Calculations on orthorhombic PbTiO3 [Imma] with r²SCAN yield an average electron effective mass of 0.77 mₑ.

Calculations on triclinic Ba2Ni2Zn7 [P-1] with r²SCAN yield a V/N of 21 Å^3/atom.

With r²SCAN, we obtain for tetragonal La2Pt4P3 [I-4m2] a La 5d partial density of states at the Fermi level per eV per La atom of 0.46, a La 4f partial density of states at the Fermi level per eV per La atom of 0.067, a Pt 5d partial density of states at the Fermi level per eV per Pt atom of 0.13 and a P 3p partial density of states at the Fermi level per eV per P atom of 0.14.

With r²SCAN+rVV10, we obtain for Cs3HoTm2Se6 [C2/m] a Tm–Se nearest-neighbor distance of 2.84 Å, a Ho–Se nearest-neighbor distance of 2.86 Å and a Cs–Se nearest-neighbor distance of 3.54 Å.

Calculations on triclinic ZnIn3AsSe4 [P1] with r²SCAN+rVV10 yield an elastic stiffness C45 of 0.1 GPa, an elastic stiffness C46 of -0.6 GPa and an elastic stiffness C56 of -0.5 GPa.

With r²SCAN, we obtain for trigonal Ac2SeSF2 [P-3m1] an average Bader volume per Ac atom of 22.8 Å3, an average Bader volume per Se atom of 34.0 Å3, an average Bader volume per S atom of 29.6 Å3 and an average Bader volume per F atom of 12.6 Å3.

Calculations on hexagonal Co3Ir [P-6m2] with r²SCAN yield a heat of formation of 0.1 eV atom⁻¹.

Calculations on hexagonal Ba10Ge7O3 [P-6m2] with r²SCAN yield an elastic stiffness C11 of 62.9 GPa, an elastic stiffness C12 of 19.1 GPa, an elastic stiffness C13 of 29.1 GPa, an elastic stiffness C33 of 75.6 GPa and an elastic stiffness C44 of 26.8 GPa.

Calculations on monoclinic K3Sr2PaTe6 [C2/m] with r²SCAN+rVV10 shifted to the HSE06 gap yield a refractive index extrapolated to infinite wavelength of 2.33, an optical permittivity ε_opt of 5.41, a n(589 nm) of 2.60, a long-wavelength birefringence of 0.081, a birefringence at 589 nm of 0.144 and a direct absorption onset at α = 1 μm⁻¹ of 2.55 eV.

Calculations on rhombohedral CaCoGa2 [R-3m] with r²SCAN yield an interband part of Im ε(ω) at a photon energy of 3 eV of 4.2 and an interband part of Im ε(ω) at a photon energy of 5 eV of 7.6.

Calculations on tetragonal Ba2Ag4Sn3Sb [P-4m2] with r²SCAN yield an unscreened Drude plasma energy of 4.04 eV, a smallest principal Drude plasma energy ħω_p of 2.72 eV, a lowest-energy plasmon of 10.79 eV, a −ε_1/ε_2 at 633 nm of 0.38, a solar absorptivity of the opaque material of 41 % and a visible transmittance T_vis at a film thickness of 10 nm of 45 %.

With r²SCAN, we obtain for rhombohedral Cs2NaPu3O12 [R-3m] an effective mass of conduction electrons within the a–b plane of 1.4 mₑ.

With HSE, we obtain for Ca2AlRhO6 [P21/c] a theoretical E_g of 0.4 eV.

Calculations on trigonal Er2SiAt2 [P-3m1] with r²SCAN+rVV10 yield an Er–Si nearest-neighbor distance of 2.85 Å and an Er–At nearest-neighbor distance of 3.20 Å.

With r²SCAN, we obtain for tetragonal La2Ir4GeP3 [P-4m2] a V/N of 17 Å^3/atom.

With r²SCAN, we obtain for hexagonal MgAu2Al [P6_3/mmc] (remark: metallic, and in good metals electrons carry most of the heat) a carrier thermal conductivity at 300 K according to the Wiedemann–Franz law of 130 W m-1 K-1, a ratio of bulk to shear moduli (K/G) of 2.29, a longitudinal acoustic velocity of 4.14 km s⁻¹, a transverse elastic wave velocity v_t of 2.18 km s⁻¹, a mean sound speed of 2.43 km s⁻¹, a characteristic Debye temperature Θ of 277 K and a κ_min of 0.69 W m-1 K-1.

With HSE, we obtain for trigonal Cu3P2Se8 [P-3m1] a theoretical minimum direct band gap of 1.04 eV.

With r²SCAN, we obtain for rhombohedral Sr4Th3ZrN8 [R-3m] a number of 6d electrons per thorium atom in filled states of 1.8, a thorium 6d band centre (filled states only, valence band top at zero) of -2.26 eV, a number of 5f electrons per thorium atom in filled states of 0.7, a thorium 5f band centre (filled states only, valence band top at zero) of -1.40 eV, a number of 4d electrons per zirconium atom in filled states of 2.1 and a zirconium 4d band centre (filled states only, valence band top at zero) of -2.17 eV.

Calculations on 1:2 ordered perovskite Ba3MgTa2O9 with r²SCAN yield a magnesium electric field gradient (V_zz) of -0.138 ×10²¹ V/m², a quadrupole asymmetry parameter for magnesium of 0.00, a magnitude of e²qQ/h at the Mg site of 0.666 MHz, a highest nuclear quadrupole resonance frequency of magnesium of 0.200 MHz, a tantalum electric field gradient (V_zz) of 3.17 ×10²¹ V/m² and a quadrupole asymmetry parameter for tantalum of 0.00.

With r²SCAN, we obtain for orthorhombic Ag3Cd4 [Immm] an Ag–Cd nearest-neighbor distance of 2.91 Å.

With r²SCAN, we obtain for tetragonal Sr2CaPd4Ga3 [P-4m2] a worst-axis ρ_0λ of 21.5 ×10⁻¹⁶ Ω m².

Calculations on triclinic CaCr(CO3)2 [P-1] with r²SCAN+U yield an elastic stiffness C24 of -3.2 GPa, an elastic stiffness C25 of -13.5 GPa, an elastic stiffness C26 of 6.7 GPa, an elastic stiffness C34 of -12.8 GPa, an elastic stiffness C35 of -6.2 GPa and an elastic stiffness C36 of 3.1 GPa.

Calculations on ZnIn2GeO6 [R3] with r²SCAN yield a theoretical minimum direct band gap of 2.28 eV.

Calculations on Mg6In5Sb [P2/m] with r²SCAN yield a worst-axis ρ_0λ of 12.6 ×10⁻¹⁶ Ω m².